Simulation summary

Ta6IrRh (Pm-3) (on the lattice of Mo6IrRh) was studied in DFT (r2SCAN), where its average nearest-neighbor distance equals 2.553 Å and its Ta-site bond length averaged over the 14 nearest neighbours equals 2.883 Å.
perovskite-type Mn4C (ε = +3.6% along [001], all other strain components zero) was studied in DFT-PBEsol (remark: doubtful), where its average nearest-neighbor distance equals 2.028 Å, its min. C–1NN distance equals 1.860 Å and its maximum distance from C to its first-shell neighbors equals 1.927 Å.
Within DFT (r2SCAN), cubic WSi (P213) (ε = +4.5% along [111], all other strain components zero) is found to have an average nearest-neighbor distance of 2.461 Å, a min. Si–1NN distance of 2.445 Å and a maximum distance from Si to its first-shell neighbors of 3.130 Å.
tetragonal PtRhCo8 (P4/m) (+3% biaxial (001) strain at constant perpendicular cell length) was studied in DFT (r2SCAN), where its average nearest-neighbor distance equals 2.555 Å, its min. Rh–1NN distance equals 2.604 Å and its maximum distance from Rh to its first-shell neighbors equals 2.613 Å.
Within r2SCAN+D3(BJ), triclinic C10H18Br2N4S2Sn (P-1) (ε = +2.4% along [010], all other strain components zero) is found to have an average nearest-neighbor distance of 1.215 Å.
cubic CuBC4N4 (P-43m) (+2% biaxial (110) strain at constant perpendicular cell length) was studied in hybrid DFT (HSE06), where its average nearest-neighbor distance equals 1.285 Å, its min. C–1NN distance equals 1.153 Å and its maximum distance from C to its first-shell neighbors equals 1.154 Å.
Within DFT-PBEsol, hexagonal Ni6CuGe (P-6m2) (ε = +3% along [1-100], all other strain components zero) is found to have an average nearest-neighbor distance of 2.471 Å, a min. Ge–1NN distance of 2.484 Å and a maximum distance from Ge to its first-shell neighbors of 2.545 Å.
Within DFT (r2SCAN), α-Ta2C (P-3m1) (strained +2.25% in shear between [1-100] and [0001]) is found to have an average nearest-neighbor distance of 2.187 Å, a min. Ta–1NN distance of 2.187 Å and a maximum distance from Ta to its first-shell neighbors of 2.200 Å.
tetragonal MgSn3O4 (I4mm) (strained +2.4% in shear between [110] and [001]) was studied in r2SCAN+D3(BJ), where its average nearest-neighbor distance equals 2.120 Å, its min. Sn–1NN distance equals 2.180 Å and its maximum distance from Sn to its first-shell neighbors equals 2.275 Å.
CH3F (P21/c) (at 2 GPa) was studied in rVV10, where its average nearest-neighbor distance equals 1.160 Å, its min. F–1NN distance equals 1.433 Å and its maximum distance from F to its first-shell neighbors equals 1.433 Å.
rhombohedral W4Mo3 (R-3m) (+2.4% biaxial (0001) strain at constant perpendicular cell length) was studied in DFT (r2SCAN), where its average nearest-neighbor distance equals 2.735 Å, its min. Mo–1NN distance equals 2.737 Å and its maximum distance from Mo to its first-shell neighbors equals 2.797 Å.
Within DFT-PBEsol, monoclinic Al2Ge2Te7 (C2/m) (same cell size and shape as Ga2Ge2Te7) is found to have an average nearest-neighbor distance of 2.658 Å and an Al-site bond length averaged over the 4 nearest neighbours of 2.665 Å.
Within hybrid DFT (HSE06), orthorhombic ordered In0.8Ga0.2P0.6As0.4 (Imm2) (+2% biaxial (001) strain at constant perpendicular cell length) is found to have an average nearest-neighbor distance of 2.540 Å, a min. Ga–1NN distance of 2.416 Å and a maximum distance from Ga to its first-shell neighbors of 2.498 Å.
Within r2SCAN+rVV10, trigonal FeC6Ge2N6 (P-3) (external pressure of 1 GPa) is found to have an average nearest-neighbor distance of 1.326 Å, a min. Fe–1NN distance of 1.864 Å and a maximum distance from Fe to its first-shell neighbors of 1.864 Å.
tetragonal MgCd2WN4 (I-42m) (same cell size and shape as MgZn2WN4) was studied in DFT (r2SCAN), where its average nearest-neighbor distance equals 1.926 Å and its Cd-site bond length averaged over the 4 nearest neighbours equals 2.116 Å.
Sb2B2P3As (P3m1) (on the lattice of Al2B2P3As) was studied in DFT (r2SCAN), where its average nearest-neighbor distance equals 2.140 Å and its Sb-site bond length averaged over the 4 nearest neighbours equals 2.518 Å.
triclinic ordered Zr0.5Ti0.5Si2 (P-1) (strained +3% in shear between [100] and [010]) was studied in DFT (r2SCAN), where its average nearest-neighbor distance equals 2.505 Å, its min. Si–1NN distance equals 2.375 Å and its maximum distance from Si to its first-shell neighbors equals 2.938 Å.
cubic TlYbBr3 (Pm-3m) (same cell size and shape as CsYbBr3) was studied in hybrid DFT (HSE06), where its average nearest-neighbor distance equals 3.082 Å and its Tl-site bond length averaged over the 12 nearest neighbours equals 4.025 Å.
Within r2SCAN+D3(BJ), 6R-TaS2 (R3m) (strained +2.4% in shear between [11-20] and [0001]) is found to have an average nearest-neighbor distance of 2.463 Å, a min. Ta–1NN distance of 2.458 Å and a maximum distance from Ta to its first-shell neighbors of 2.474 Å.
Within DFT (r2SCAN), monoclinic Ti6CSe2 (C2/m) (-3.6% biaxial (001) strain at constant perpendicular cell length) is found to have an average nearest-neighbor distance of 2.279 Å, a min. Ti–1NN distance of 2.093 Å and a maximum distance from Ti to its first-shell neighbors of 2.620 Å.
Within DFT (r2SCAN), trigonal Sr3Sc2ZrO9 (P-3m1) (same cell size and shape as Ba3Sc2ZrO9) is found to have an average nearest-neighbor distance of 2.255 Å and a Sr-site bond length averaged over the 12 nearest neighbours of 2.967 Å.
tetragonal TiO2 (I41/a) (same cell size and shape as NbO2) was studied in DFT (r2SCAN), where its average nearest-neighbor distance equals 1.865 Å and its Ti-site bond length averaged over the 6 nearest neighbours equals 2.043 Å.
Within DFT (r2SCAN), tetragonal RuPt (P4/mmm) (strained +2.25% in shear between [001] and [100]) is found to have an average nearest-neighbor distance of 2.714 Å, a min. Pt–1NN distance of 2.714 Å and a maximum distance from Pt to its first-shell neighbors of 2.761 Å.
Within DFT (r2SCAN), rhombohedral Sc4RhNi2Ga (R-3m) (same cell size and shape as Sc4RhPd2Ga) is found to have an average nearest-neighbor distance of 2.805 Å and a Ni-site bond length averaged over the 14 nearest neighbours of 3.044 Å.